Q: What does r2SCAN+U+rVV10 shifted to the HSE06 gap give for InCrBr6 (C2)?
A: The refractive index (589 nm, nearly ⊥ ab plane) is 2.12, the RI at 589 nm (vibration direction 24° from a) is 2.19 and the refractive index at 589 nm in a direction 24° from the b axis is 2.19.